DFT results

Cu4Al2InGaO8 [C2/m]
functional: r2SCAN
E_form: -1.80 eV/atom